compound	symmetry	method	avg. distance from Pb to its 10 NNs [angstrom]
Pd4SnPb	No. 31	DFT (PBEsol)	2.829